Computed values

| compound | space group | system | method | remark | result |
|---|---|---|---|---|---|
| YAu2SnAl | P4/nmm | - | LAK | doubtful | density of states within about 0.2 eV of the Fermi level 0.270 states/eV per atom |
| monoclinic Cu2GeS3 | - | -1% (100) biaxial strain | DFT-HSE06 | - | longest distance from Ge to its first shell of neighbours 2.317 Å |
| trigonal Be1 Cd3 S1 Se3 | #156 | - | WC | - | computed band gap 0.7 eV |
| tetragonal Cu2 Fe1 Ni1 | #119 | - | DFT-PBEsol | - | bulk modulus 189 GPa |
| orthorhombic Ni3 Rh2 | #71 | +1.5% (001) biaxial strain | PET-OMat-S (machine-learned potential) | - | energy relative to the unstrained cell 5.687 meV/atom; mean in-plane stress, positive in tension 4.903 GPa |
| cubic Cu2 Ga1 Mn1 | #225 | initial space group: Fm-3m | MACE-MPA-0 (machine-learned potential) | - | volume 13 Å³ per atom |
| CrPd2O6 | C2/m | spins alternating (001) planes | DFT-HSE06 | - | largest spin moment on one atom 2.039 μB |
| tetragonal Li5 O1 P1 | #123 | - | vdW-DF3-opt2 | - | hole mass (harmonic mean over directions) 0.392 m_e |